formula, space group, system, theory, remark, result, lab value
Nb2S10Sn3, C2/m, "nanosheet, 2 ML", rev-vdW-DF2, -, ionisation energy 6.15 eV, -
Cu2OSc6, P21/c, "neutral O vacancy, 36 atoms per supercell, pure elements as reference", DFT-HSE06, doubtful: it includes the strain energy of another functional's geometry, formation energy E_f 6.42 eV, -
AlInN4Sc2, R3m, "substitutional C impurity at the N site (next to 3 Al and 3 In), on 1 of 16 sublattice sites", DFT-HSE06, -, calculated energy of the lowest unoccupied state relative to the highest occupied state 0.000 eV, -
Au4Mg6Sr, P-6m2, "neutral Au vacancy (9-fold site), 33 atoms per supercell, pure elements as reference", rev-vdW-DF2, doubtful: it includes the strain energy of another functional's geometry, formation energy E_f 2.19 eV, -
Li6BiSb, C2/m, -, DFT-PBEsol, -, E_f -0.60 eV per atom, -
Sc2Se3, C2/c, -, DFT-HSE06, -, calculated widest DOS gap near the Fermi level E_F 1.401 eV; calculated energy of the lowest unoccupied state relative to the highest occupied state 1.401 eV, Sc2Se3 (Fddd): band gap = 2.13 eV
C3HfN3Nb5, P3m1, "substitutional Pb impurity at the Hf site, on 1 of 4 sublattice sites", PET-OMAD-S (machine-learned potential), -, substitution energy E_sub 7.86 eV, -
IrPd, Fddd, -, DFT-PBEsol, -, electronic density of states near the Fermi level (within about 0.4 eV) 1.135 states/eV per atom; G_Hill 132.9 GPa; Hill-averaged Young's modulus 347.1 GPa; isotropic Poisson ratio (VRH) 0.306; longitudinal sound speed in the polycrystalline material 5.213 km s⁻¹; transverse acoustic velocity v_T in polycrystalline form 2.756 km s⁻¹, -